At the harmonic transition-state theory on rev-vdW-DF2 level, NH2NH* dissociation to NHNH* + H* at the (100) surface of iridium (remark: this method missed its lab check on barriers) shows a log10 of the forward rate constant in s⁻¹ (200 °C) of 7.4, a log10 of the forward rate constant in s⁻¹ (300 °C) of 8.4, a log10 of the forward rate constant in s⁻¹ (400 °C) of 9.1 and a log10 of the backward rate constant in s⁻¹ (300 °C, per site at unit coverages) of -0.3.

At the r2SCAN+rVV10 level, the etch reaction PdCl2(s) + HNMe2(g) → PdCl(NMe2)(g) + HCl(g) of crystalline PdCl2 (space group Pnnm) (remark: another spin state is close in energy) shows an overall reaction energy per atom removed of 3.04 eV.

At the r2SCAN level, Ge on Si's site near the interface of SiO2 on Si0.75Ge0.25(001) strained to Si (1.6 Å into the amorphous SiO2 from interface 2, at a site bonded to 4 O, Fermi level at the VBM of Si0.75Ge0.25, against Ge and Si) (remark: one site in one model; not checked against measurements) shows a formation energy (charge 0) of 3.83 eV.

At the r2SCAN+rVV10 with HSE06 band edges level, I on Se's site in cristobalite-like GeSe2 (space group I-42d) (remark: this method missed its lab check) shows a transition level above valence band (+1/-1) of 1.40 eV and a transition level below conduction band (+1/-1) of 0.98 eV.

According to RPBE on r2SCAN geometries, an extra In atom in amorphous Ti38B25N37 (relaxed from the largest voids, mean over sites) (remark: the same calculation in r2SCAN missed its lab check; a learned potential made the glass; single hops understate the barrier to diffusion) has a barrier of the easiest single hop of 1.75 eV and a solution energy at the easiest hop's saddle (against bulk In) of 4.05 eV.

At the PBE0-D3(BJ)/SMD//B3LYP-D4 level, aqueous Si-O scission with HF2⁻ as the etching species (Si(OH)2F-OSi(OH)3 cluster for SiO2) (1 M etchant, 2 more waters treated explicitly, associative channel) (remark: this method missed its lab check) shows a Gibbs energy of the reactant complex relative to the separated reactants (25 °C) of -18.7 kJ/mol, a Gibbs energy of the first transition state relative to the separated reactants (Si-F forms, 25 °C) of 16.6 kJ/mol, a Gibbs energy of the intermediate relative to the separated reactants (adduct, 25 °C) of 1.4 kJ/mol, a Gibbs energy of the second transition state relative to the separated reactants (Si-O breaks and H transfer, 25 °C) of 29.4 kJ/mol and a Gibbs energy of the product complex relative to the separated reactants (25 °C) of -13.4 kJ/mol.

At the r2SCAN level, a Ga-on-Zn substitution complexed with a N-on-O substitution in zinc oxide (ZnO) (charge 0, Cs symmetry, atom: the defect's N, with 1 Ga and 3 Zn as neighbours) shows an on-site force constant (stiffest axis, with all other atoms held) of 24.6 eV/Å², an on-site force constant (middle axis, with all other atoms held) of 16.7 eV/Å² and an on-site force constant (softest axis, with all other atoms held) of 15.9 eV/Å².

At the r2SCAN level, a free-standing 0.62 nm thick (110) film of CoSi (space group P213) (12 atomic layers, both faces Si-terminated and cut 0.58 Å above the next Co/Si layer, with 3.7 Cl atoms/nm² adsorbed in an ordered layer on the top face, 300 K, current along [001]) (remark: not checked against measurements; magnetic here, unlike the bulk, perhaps spuriously; functionals differ widely on its moments; very sensitive to the Fermi level) shows a ballistic conductance per width (Fermi level shifted by -0.2 eV) of 1.85 G₀/nm, a ballistic conductance per width (Fermi level shifted by -0.1 eV) of 1.59 G₀/nm, a ballistic conductance per width (Fermi level shifted by +0.1 eV) of 0.964 G₀/nm and a ballistic conductance per width (Fermi level shifted by +0.2 eV) of 1.82 G₀/nm.

At the HSE06 level, a C-on-O substitution complexed with a Sc-on-Hf substitution in m-hafnia (charge 0, spin 1/2, on the O site with 3 Hf at a mean 2.08 Å, about C1 symmetry, nucleus: Hf with 7 O at 2.03 to 2.23 Å, 3.13 Å from the atom with the most spin) (remark: the isotropic part lacks core polarization) shows an isotropic ¹⁷⁷Hf hyperfine coupling a of 25.0 MHz and an axial ¹⁷⁷Hf hyperfine coupling b (A∥ = a + 2b) of 1.62 MHz.

At the PBEsol on HSE06 geometries level, Sc on Hf's site next to Ta on Hf's site in HfZrO4 (space group Pc) (polar orthorhombic phase, Hf and Zr in alternate (001) planes, charge -1, spin 1/2, about C1 symmetry, nucleus: Zr with 7 O at 2.04 to 2.26 Å, 3.44 Å from the atom with the most spin) (remark: hardly checked against measurements for such a metal; the isotropic part is numerically unsure by about 3 MHz; the isotropic part lacks core polarization) shows an isotropic ⁹¹Zr hyperfine coupling a of -6.92 MHz.

According to r2SCAN, an O atom (bonded to 2 Ga and 1 Zn; 3.32 Å from the defect) at interstitial H (charge -1; as H on metal; nearest metals Ga at 1.6 Å, Zn at 1.8 Å, Ga at 3.0 Å, Ga at 3.1 Å and Ga at 3.2 Å) in amorphous GaZnO_x (Ga/Zn = 2/1) (remark: such values missed their lab check; a learned potential made the glass; usually not the lowest form at this charge; includes a lasting rearrangement of the glass) has a quadrupole coupling C_Q of ¹⁷O of 4.57 MHz and a field-gradient asymmetry η of 0.69.

At the DD-PBE0 on HSE06 geometries level, a Fe-on-La substitution in hexagonal lanthana (charge +1, spin 3, about Cs symmetry, nucleus: La with 7 O at 2.31 to 2.68 Å, 5.97 Å from the atom with the most spin) (remark: hardly checked against measurements for such a metal; the isotropic part lacks core polarization) shows an isotropic ¹³⁹La hyperfine coupling a of -0.90 MHz and an axial ¹³⁹La hyperfine coupling b (A∥ = a + 2b) of 4.45 MHz.

At the ωB97X-D3(BJ) level, the gas-phase ligand exchange Cu(P(CH3)3)(acac) + AlCl3 → Cu(P(CH3)3)Cl + Al(acac)Cl2 (acac: acetylacetonate) shows a Cu-Cl distance (new bond in the first product) of 2.11 Å, a Cu-Cl Mayer bond order (new bond in the first product) of 0.97, a Hirshfeld charge on the Cu in the first product of 0.21 e, a Al-O distance (new bond in the second product) of 1.80 Å, a Al-O Mayer bond order (new bond in the second product) of 1.56 and a Hirshfeld charge on the Al in the second product of 0.47 e.

At the HSE06 level, a regular Si-Si bond + N near the SiO2/Si(001) interface (model 3) (Si side of interface 1, d = 1.6 Å) (remark: one site in one model; its rebonding leaves an atom further out short of a bond) shows a net spin moment (charge state 0) of 1 μB, a length of the N atom's shortest bond, to Si (charge state 0) of 1.725 Å, an intrinsic atomic orbital (IAO) charge of the N atom (charge state 0) of -1.10 e and a largest Hirshfeld spin of one atom, on Si (charge state 0) of 0.39 μB.

According to RPBE ΔSCF on r2SCAN+rVV10 geometries, an O atom (bonded to C and Si, and to Mo of the surface; one of 2 alike) of intact adsorbed (3-aminopropyl)triethoxysilane on Mo(110) (clean surface) (adsorption density 0.65 nm⁻²) (remark: not checked against measurements) has a core-level O 1s binding-energy shift (relative to O bonded to C and Si in gaseous APTES, after adding the adsorbate-free surface's work function) of 0.24 eV.

At the rev-vdW-DF2 level, a bilayer of HfSSe (Se-Hf-S from the bottom) on HfSSe (S-Hf-Se from the bottom) in AbC BcA stacking (stacking listed bottom to top, anions in uppercase) (remark: not checked against measurements) shows an interlayer shear mode of rigid layers of 9.8 cm-1 and an interlayer breathing mode of rigid layers of 28.4 cm-1.